Computed values

Calculations on GaAl4As5 (R3m) (-1% biaxial strain in the (11-20) plane) with PET-OMat-S (machine-learned potential) yield a volume per atom of 23.3 Å³/atom.